| formula | symmetry | system | functional | remark | result |
|---|---|---|---|---|---|
| Mg₂AuAg | Fm-3m | - | r2SCAN+SOC | - | N(E) within ~0.2 eV of EF 0.259 states/eV per atom; mean magnitude of the group velocity on the Fermi surface 12.77 10⁵ m/s |
| MgPdCuGa | F-43m | - | LDA (VWN) | - | N(E) within ~0.2 eV of EF 0.301 states/eV per atom; mean magnitude of the group velocity on the Fermi surface 10.94 10⁵ m/s |
| ScV₅ | Cmmm | same cell size and shape as ScMo₅ | hybrid DFT (HSE06) | - | N(E) within ~0.2 eV of EF 0.838 states/eV per atom |
| CrMn₂Ga | Fm-3m | +2.4% (001) biaxial strain, out-of-plane dimension fixed | DFT (r2SCAN) | doubtful: the run may have ended in a false, metastable or unconverged electronic or spin state | N(E) within ~0.2 eV of EF 0.911 states/eV per atom; mean magnitude of the group velocity on the Fermi surface 3.636 10⁵ m/s; spin polarization near EF -40.51 %; largest local magnetic moment (spin contribution) 3.888 μB; strain energy per atom 0.899 meV/atom; average in-plane normal stress (+ tensile, − compressive) -0.868 GPa |
| HfPtNiSi₂ | I-4m2 | - | r2SCAN+SOC | - | N(E) within ~0.2 eV of EF 0.593 states/eV per atom |
| Ta₄CoSi | I422 | -1.6% uniaxial strain parallel to [110] | hybrid DFT (HSE06) | - | N(E) within ~0.2 eV of EF 0.699 states/eV per atom; strain energy per atom 4.152 meV/atom; uniaxial stress (+ tensile, − compressive) -5.392 GPa |
| Zr₂Ti₂PbAs | I4mm | same cell size and shape as Zr₂Ti₂PbSb | DFT (r2SCAN) | - | N(E) within ~0.2 eV of EF 0.806 states/eV per atom |
| CaMgAu₂Si | I-4m2 | same cell size and shape as CaMgAu₂Al | HSEsol | - | N(E) within ~0.2 eV of EF 0.447 states/eV per atom |